| Formula | Space group | Functional | Nearest neighbours (Hf–Mo) [Å] | Nearest neighbours (Zr–Mo) [Å] |
|---|---|---|---|---|
| HfZrMo | I4mm | DFT-r2SCAN | 2.84 | 2.87 |